Computed values

## amorphous In-Zn oxide (In:Zn = 1:2), Zn atom (bonded to 4 O; 2.37 Å from the defect) at interstitial H (charge -1; as a hydroxyl; nearest metals Zn at 2.4 Å, Zn at 2.4 Å, In at 2.6 Å, In at 2.7 Å and Zn at 2.7 Å)
r²SCAN results
remark: not checked against measurements; a learned potential made the glass; it may ionize in a larger cell; metals trap two of the electrons, and in HSE06 such forms are almost never as stable as charge +1; includes a lasting rearrangement of the glass; without the cell's charged background, about 0.2 eV higher per unit of positive charge; with the core hole its sign may differ
Zn 1s binding energy shift in the initial-state approximation, relative to the Zn mean in the pristine film: 0.13 eV
Zn 1s binding energy shift in the initial-state approximation, relative to the same atom without the defect: -0.01 eV

## amorphous In-Zn oxide (In:Zn = 1:5), Zn atom (bonded to 4 O; to 5 O without the defect; 2.52 Å from the defect) at interstitial H (charge -1; as a hydroxyl; nearest metals Zn at 2.0 Å, Zn at 2.3 Å, Zn at 2.5 Å, Zn at 2.5 Å and Zn at 2.8 Å)
r²SCAN results
remark: not checked against measurements; a learned potential made the glass; it may ionize in a larger cell; metals trap two of the electrons, and in HSE06 such forms are almost never as stable as charge +1; without the cell's charged background, about 0.2 eV higher per unit of positive charge; with the core hole its sign may differ
Zn 1s binding energy shift in the initial-state approximation, relative to the Zn mean in the pristine film: 0.14 eV
Zn 1s binding energy shift in the initial-state approximation, relative to the same atom without the defect: -0.14 eV

## amorphous indium zinc oxide with an atomic In:Zn ratio of 1:1, Zn atom (bonded to 3 O and 1 H; to 4 O without the defect; 1.71 Å from the defect) at interstitial H (charge -1; as H on metal; nearest metals Zn at 1.7 Å, Zn at 1.7 Å, Zn at 2.1 Å, In at 3.4 Å and Zn at 3.5 Å)
r²SCAN results
remark: not checked against measurements; a learned potential made the glass; usually not the lowest form at this charge; includes a lasting rearrangement of the glass; without the cell's charged background, about 0.2 eV higher per unit of positive charge; with the core hole its sign may differ
Zn 1s binding energy shift in the initial-state approximation, relative to the Zn mean in the pristine film: 0.88 eV
Zn 1s binding energy shift in the initial-state approximation, relative to the same atom without the defect: 0.48 eV

## amorphous In-Ga-Zn oxide (In:Ga:Zn = 2:1:3), Zn atom (neighbours O at 1.95, 1.96, 1.99 and 2.13 Å; nearest metal Ga at 2.80 Å), defect-free, quenched sample 5
r²SCAN results
remark: not checked against measurements; a learned potential made the glass
Zn 1s binding energy shift in the initial-state approximation, relative to the Zn mean in the pristine film: 0.22 eV

## amorphous gallium zinc oxide with an atomic Ga:Zn ratio of 2:1, Zn atom (bonded to 4 O; 3.87 Å from the defect) at interstitial H (charge -1; as H on metal; nearest metals Ga at 1.5 Å, Zn at 2.2 Å, Ga at 2.7 Å, Ga at 3.2 Å and Zn at 3.7 Å)
r²SCAN results
remark: not checked against measurements; a learned potential made the glass; usually not the lowest form at this charge; without the cell's charged background, about 0.2 eV higher per unit of positive charge; with the core hole its sign may differ
Zn 1s binding energy shift in the initial-state approximation, relative to the Zn mean in the pristine film: 0.23 eV
Zn 1s binding energy shift in the initial-state approximation, relative to the same atom without the defect: -0.13 eV

## amorphous In-Ga-Zn oxide (In:Ga:Zn = 1:1:4), Zn atom (bonded to 5 O; 3.84 Å from the defect) at interstitial H (charge -1; as H on metal; nearest metals Zn at 1.7 Å, In at 2.0 Å, Zn at 2.8 Å, In at 3.3 Å and Zn at 3.4 Å)
r²SCAN results
remark: not checked against measurements; a learned potential made the glass; usually not the lowest form at this charge; without the cell's charged background, about 0.2 eV higher per unit of positive charge; with the core hole its sign may differ
Zn 1s binding energy shift in the initial-state approximation, relative to the Zn mean in the pristine film: -0.08 eV
Zn 1s binding energy shift in the initial-state approximation, relative to the same atom without the defect: -0.02 eV

## amorphous InGaZnO4 (cooled at 270 K/ps), Zn atom (bonded to 4 O; 2.66 Å from the defect) at an O vacancy with one H 2.7 Å away (charge -1; as H on metal; the missing O was bonded to 1 In, 1 Ga and 1 Zn; the metals nearest to the vacant site are In at 1.3 Å, Ga at 1.6 Å, Zn at 2.7 Å, In at 3.1 Å and Ga at 3.4 Å)
r²SCAN results
remark: not checked against measurements; a learned potential made the glass; metals trap two of the electrons, and in HSE06 such forms are almost never as stable as charge +1; without the cell's charged background, about 0.2 eV higher per unit of positive charge; with the core hole its sign may differ
Zn 1s binding energy shift in the initial-state approximation, relative to the Zn mean in the pristine film: 0.28 eV
Zn 1s binding energy shift in the initial-state approximation, relative to the same atom without the defect: 0.41 eV

## amorphous gallium zinc oxide with an atomic Ga:Zn ratio of 1:5, Zn atom (neighbours O at 1.93, 1.95 and 1.98 Å; H at 1.67 Å; nearest metal Zn at 2.55 Å; 1.67 Å from the defect) at an O vacancy holding one H (charge +1; as H on metal; the missing O was bonded to 5 Zn; nearest metals Zn at 2.1 Å, Zn at 2.1 Å, Zn at 2.4 Å, Zn at 2.4 Å and Zn at 2.8 Å)
r²SCAN results
remark: not checked against measurements; a learned potential made the glass; without the cell's charged background, about 0.2 eV higher per unit of positive charge; with the core hole its sign may differ
Zn 1s binding energy shift in the initial-state approximation, relative to the Zn mean in the pristine film: 0.91 eV
Zn 1s binding energy shift in the initial-state approximation, relative to the same atom without the defect: 0.51 eV

## amorphous gallium zinc oxide with an atomic Ga:Zn ratio of 5:1, Zn atom (bonded to 5 O; 3.68 Å from the defect) at interstitial H (charge +1; as a hydroxyl; nearest metals Ga at 2.4 Å, Ga at 2.5 Å, Ga at 2.5 Å, Zn at 3.0 Å and Ga at 3.1 Å)
r²SCAN results
remark: not checked against measurements; a learned potential made the glass; without the cell's charged background, about 0.2 eV higher per unit of positive charge; with the core hole its sign may differ
Zn 1s binding energy shift in the initial-state approximation, relative to the Zn mean in the pristine film: -0.19 eV
Zn 1s binding energy shift in the initial-state approximation, relative to the same atom without the defect: 0.02 eV

## amorphous indium zinc oxide with an atomic In:Zn ratio of 1:3, Zn atom (bonded to 4 O and 1 H; to 5 O without the defect; 2.13 Å from the defect) at interstitial H (charge -1; as H on metal; nearest metals Zn at 1.5 Å, Zn at 1.8 Å, Zn at 2.1 Å, Zn at 2.7 Å and Zn at 3.1 Å)
r²SCAN results
remark: not checked against measurements; a learned potential made the glass; usually not the lowest form at this charge; without the cell's charged background, about 0.2 eV higher per unit of positive charge; with the core hole its sign may differ
Zn 1s binding energy shift in the initial-state approximation, relative to the Zn mean in the pristine film: 0.34 eV
Zn 1s binding energy shift in the initial-state approximation, relative to the same atom without the defect: -0.01 eV

## a-In–Ga–Zn–O with cation ratio In:Ga:Zn = 2:1:2, Zn atom (bonded to 4 O; 2.98 Å from the defect) at interstitial H (charge +1; as a hydroxyl; nearest metals In at 2.5 Å, In at 2.5 Å, In at 2.7 Å, Zn at 3.0 Å and In at 3.3 Å)
r²SCAN results
remark: not checked against measurements; a learned potential made the glass; without the cell's charged background, about 0.2 eV higher per unit of positive charge; with the core hole its sign may differ
Zn 1s binding energy shift in the initial-state approximation, relative to the Zn mean in the pristine film: 0.10 eV
Zn 1s binding energy shift in the initial-state approximation, relative to the same atom without the defect: 0.04 eV

## a-In–Ga–Zn–O with cation ratio In:Ga:Zn = 1:1:2, Zn atom (bonded to 4 O; 3.07 Å from the defect) at an O vacancy holding one H (charge -1; as H on metal; the missing O was bonded to 1 In, 1 Ga and 1 Zn; nearest metals Ga at 1.7 Å, In at 2.2 Å, Zn at 2.4 Å, Zn at 3.1 Å and Zn at 3.2 Å)
r²SCAN results
remark: not checked against measurements; a learned potential made the glass; it may ionize in a larger cell; metals trap two of the electrons, and in HSE06 such forms are almost never as stable as charge +1; without the cell's charged background, about 0.2 eV higher per unit of positive charge; with the core hole its sign may differ
Zn 1s binding energy shift in the initial-state approximation, relative to the Zn mean in the pristine film: -0.08 eV
Zn 1s binding energy shift in the initial-state approximation, relative to the same atom without the defect: -0.31 eV

## amorphous gallium zinc oxide with an atomic Ga:Zn ratio of 1:2, Zn atom (bonded to 5 O; to 4 O without the defect; 2.38 Å from the defect) at interstitial H (charge -1; as a hydroxyl; nearest metals Zn at 2.2 Å, Zn at 2.4 Å, Zn at 2.4 Å, Zn at 2.4 Å and Zn at 2.7 Å)
r²SCAN results
remark: not checked against measurements; a learned potential made the glass; metals trap two of the electrons, and in HSE06 such forms are almost never as stable as charge +1; includes a lasting rearrangement of the glass; without the cell's charged background, about 0.2 eV higher per unit of positive charge; with the core hole its sign may differ
Zn 1s binding energy shift in the initial-state approximation, relative to the Zn mean in the pristine film: -0.14 eV
Zn 1s binding energy shift in the initial-state approximation, relative to the same atom without the defect: -0.10 eV

## amorphous indium zinc oxide with an atomic In:Zn ratio of 5:1, Zn atom (bonded to 5 O; 3.78 Å from the defect) at an O vacancy (charge +2; the missing O was bonded to 2 In and 1 Zn; nearest metals Zn at 2.3 Å, In at 2.3 Å, In at 2.5 Å, Zn at 3.0 Å and Zn at 3.1 Å)
r²SCAN results
remark: not checked against measurements; a learned potential made the glass; without the cell's charged background, about 0.2 eV higher per unit of positive charge; with the core hole its sign may differ
Zn 1s binding energy shift in the initial-state approximation, relative to the Zn mean in the pristine film: -0.05 eV
Zn 1s binding energy shift in the initial-state approximation, relative to the same atom without the defect: 0.19 eV

## a-In–Ga–Zn–O with cation ratio In:Ga:Zn = 5:1:3, Zn atom (bonded to 3 O; to 4 O without the defect; 1.73 Å from the defect) at an O vacancy (charge 0; the missing O was bonded to 2 In and 2 Zn; nearest metals Zn at 1.6 Å, Zn at 1.7 Å, In at 2.0 Å, In at 2.3 Å and Ga at 3.3 Å)
r²SCAN results
remark: not checked against measurements; a learned potential made the glass; the structure isn't a minimum in HSE06; with the core hole its sign may differ
Zn 1s binding energy shift in the initial-state approximation, relative to the Zn mean in the pristine film: 0.99 eV
Zn 1s binding energy shift in the initial-state approximation, relative to the same atom without the defect: 0.78 eV

## amorphous gallium zinc oxide with an atomic Ga:Zn ratio of 1:1, Zn atom (bonded to 4 O; 3.18 Å from the defect) at interstitial H (charge +1; as a hydroxyl; nearest metals Ga at 2.4 Å, Zn at 2.6 Å, Zn at 2.9 Å, Ga at 3.2 Å and Zn at 3.2 Å)
r²SCAN results
remark: not checked against measurements; a learned potential made the glass; includes a lasting rearrangement of the glass; without the cell's charged background, about 0.2 eV higher per unit of positive charge; with the core hole its sign may differ
Zn 1s binding energy shift in the initial-state approximation, relative to the Zn mean in the pristine film: 0.29 eV
Zn 1s binding energy shift in the initial-state approximation, relative to the same atom without the defect: 0.25 eV